Crystal; Space group; System; Functional; Result
ScAlGa; I4/mmm; -; SG4; electronic DOS in a window of about ±0.2 eV centered on the Fermi energy 0.508 states/eV per atom
tetragonal ZrAgGa2; P4/mmm; +3% biaxial strain in the (001) plane; GGA-PBEsol; "electronic DOS in a window of about ±0.2 eV centered on the Fermi energy 0.369 states/eV per atom; mean Fermi velocity ⟨v_F⟩ 6.422 10⁵ m/s; average in-plane stress (σ_xx + σ_yy)/2 (tensile > 0) 4.434 GPa"
trigonal Ti2Nb2VN5; P3m1; -; MS-PBEl; electronic DOS in a window of about ±0.2 eV centered on the Fermi energy 0.517 states/eV per atom
trigonal Ta2NbTi3C3; P3m1; on the lattice of Ta2NbMo3C3; WC; electronic DOS in a window of about ±0.2 eV centered on the Fermi energy 0.992 states/eV per atom
tetragonal Ta4NiCo; I422; +0.5% uniaxial strain along [001]; DFT-LDA; "electronic DOS in a window of about ±0.2 eV centered on the Fermi energy 0.931 states/eV per atom; ΔE vs. the undeformed cell 0.363 meV per atom; uniaxial normal stress (compression negative) 1.598 GPa"
InAg2Bi; Pm; at 8 GPa; HSE12s+SOC; "electronic DOS in a window of about ±0.2 eV centered on the Fermi energy 0.308 states/eV per atom; mean Fermi velocity ⟨v_F⟩ 8.463 10⁵ m/s"
PtRhCuAl; P42/mmc; -; HISS; electronic DOS in a window of about ±0.2 eV centered on the Fermi energy 0.248 states/eV per atom
CrIr3; Pm-3m; +3% uniaxial strain along [111]; SCAN; "electronic DOS in a window of about ±0.2 eV centered on the Fermi energy 0.690 states/eV per atom; mean Fermi velocity ⟨v_F⟩ 5.714 10⁵ m/s; spin polarization around the Fermi energy 38.31 %; maximum atom-resolved spin moment 2.396 μ_B"
tetragonal SmOsGe3; I4mm; on the lattice of LaOsGe3; GGA-PBEsol; "electronic DOS in a window of about ±0.2 eV centered on the Fermi energy 2.284 states/eV per atom; spin polarization around the Fermi energy 82.15 %; maximum atom-resolved spin moment 5.543 μ_B"
ZnPdNiIn; F-43m; -; GGA-PBEsol; "electronic DOS in a window of about ±0.2 eV centered on the Fermi energy 0.463 states/eV per atom; mean Fermi velocity ⟨v_F⟩ 7.527 10⁵ m/s; polycrystalline shear modulus in the Voigt-Reuss-Hill approximation 18.25 GPa; Hill-averaged Young's modulus 52.61 GPa; stiffness matrix element C11 150.6 GPa; stiffness matrix element C12 150.2 GPa"
tetragonal Nb2MoCo; P4/mmm; -; r2SCAN meta-GGA; "electronic DOS in a window of about ±0.2 eV centered on the Fermi energy 0.583 states/eV per atom; mean Fermi velocity ⟨v_F⟩ 3.909 10⁵ m/s; spin polarization around the Fermi energy 51.34 %; maximum atom-resolved spin moment 1.598 μ_B"
orthorhombic CuZn2Si; Pmm2; on the lattice of CuZn2Al; r2SCAN meta-GGA; "electronic DOS in a window of about ±0.2 eV centered on the Fermi energy 0.323 states/eV per atom; Drude plasma energy ħω_p averaged over directions 8.266 eV; direction-averaged ρλ 8.037 10⁻¹⁶ Ω m²"
tetragonal Pt4GaSi; P4/mmm; -; WC; electronic DOS in a window of about ±0.2 eV centered on the Fermi energy 0.154 states/eV per atom
tetragonal TiAuGa2; P4/mmm; on the lattice of TiAuAl2; HSE06 hybrid DFT; "electronic DOS in a window of about ±0.2 eV centered on the Fermi energy 0.368 states/eV per atom; mean Fermi velocity ⟨v_F⟩ 6.305 10⁵ m/s"
tetragonal BaRh2GeAs; I4mm; -1.5% biaxial strain in the (001) plane; HSE06 hybrid DFT; "electronic DOS in a window of about ±0.2 eV centered on the Fermi energy 0.315 states/eV per atom; ΔE vs. the undeformed cell 5.141 meV per atom; average in-plane stress (σ_xx + σ_yy)/2 (tensile > 0) -2.735 GPa"
rhombohedral Ga3AlAs3Bi; R3m; -; GGA-PBEsol; "electronic DOS in a window of about ±0.2 eV centered on the Fermi energy 0.065 states/eV per atom; polycrystalline shear modulus in the Voigt-Reuss-Hill approximation 30.78 GPa; Hill-averaged Young's modulus 78.86 GPa; stiffness matrix element C11 105.6 GPa; stiffness matrix element C12 40.54 GPa; stiffness matrix element C13 33.64 GPa"
Lu2CoNi3; R-3m; -; GGA-PBEsol; "electronic DOS in a window of about ±0.2 eV centered on the Fermi energy 0.997 states/eV per atom; spin polarization around the Fermi energy -19.53 %; polycrystalline shear modulus in the Voigt-Reuss-Hill approximation 60.58 GPa; Hill-averaged Young's modulus 160.1 GPa; stiffness matrix element C11 234.8 GPa; stiffness matrix element C12 109.6 GPa"
tetragonal TiRuNi2; P4/mmm; -; GGA-PBEsol; "electronic DOS in a window of about ±0.2 eV centered on the Fermi energy 1.161 states/eV per atom; mean Fermi velocity ⟨v_F⟩ 2.427 10⁵ m/s; polycrystalline shear modulus in the Voigt-Reuss-Hill approximation 105.2 GPa; Hill-averaged Young's modulus 274.4 GPa; stiffness matrix element C11 312.7 GPa; stiffness matrix element C12 206.4 GPa"
tetragonal LaIrIn5; P4/mmm; -; GGA-PBEsol; electronic DOS in a window of about ±0.2 eV centered on the Fermi energy 0.333 states/eV per atom
tetragonal Si4CGe3; P-4m2; -; r2SCAN meta-GGA; electronic DOS in a window of about ±0.2 eV centered on the Fermi energy 0.030 states/eV per atom
Hf2TiRuN4; P2/m; -; r2SCAN meta-GGA; electronic DOS in a window of about ±0.2 eV centered on the Fermi energy 0.663 states/eV per atom
monoclinic Al2Cu; C2/c; -; r²SCAN+SOC; electronic DOS in a window of about ±0.2 eV centered on the Fermi energy 0.320 states/eV per atom
Hf2Ta2CN3; P4mm; -; revTPSS; electronic DOS in a window of about ±0.2 eV centered on the Fermi energy 0.318 states/eV per atom
tetragonal NaBaTa2O6; P4/mmm; -; r2SCAN meta-GGA; electronic DOS in a window of about ±0.2 eV centered on the Fermi energy 0.170 states/eV per atom
Ag4Pd2GaAl; P-6m2; -; LAK; electronic DOS in a window of about ±0.2 eV centered on the Fermi energy 0.365 states/eV per atom
hexagonal Ti2AlN; P63/mmc; -; TPSS; electronic DOS in a window of about ±0.2 eV centered on the Fermi energy 0.465 states/eV per atom
ω-Zr; P6/mmm; -; r²SCAN+SOC; electronic DOS in a window of about ±0.2 eV centered on the Fermi energy 0.912 states/eV per atom
In4NPAs2; P3m1; -; GGA-PBEsol; "electronic DOS in a window of about ±0.2 eV centered on the Fermi energy 0.105 states/eV per atom; polycrystalline shear modulus in the Voigt-Reuss-Hill approximation 24.99 GPa; Hill-averaged Young's modulus 66.60 GPa; stiffness matrix element C11 96.33 GPa; stiffness matrix element C12 51.99 GPa; stiffness matrix element C13 43.45 GPa"
hexagonal TaNi6Ga; P-6m2; -; DFT-LDA; electronic DOS in a window of about ±0.2 eV centered on the Fermi energy 0.441 states/eV per atom
orthorhombic RaAu2Br6; Immm; on the lattice of RaAu2Cl6; r2SCAN meta-GGA; electronic DOS in a window of about ±0.2 eV centered on the Fermi energy 0.124 states/eV per atom
tetragonal WCuNi2; I-4m2; -; GGA-PBEsol; "electronic DOS in a window of about ±0.2 eV centered on the Fermi energy 0.932 states/eV per atom; mean Fermi velocity ⟨v_F⟩ 2.165 10⁵ m/s; polycrystalline shear modulus in the Voigt-Reuss-Hill approximation 68.37 GPa; Hill-averaged Young's modulus 188.2 GPa; stiffness matrix element C11 319.0 GPa; stiffness matrix element C12 222.6 GPa"
VO2At; Cmcm; -; HLE17; "electronic DOS in a window of about ±0.2 eV centered on the Fermi energy 0.292 states/eV per atom; spin polarization around the Fermi energy 32.35 %; maximum atom-resolved spin moment 1.253 μ_B"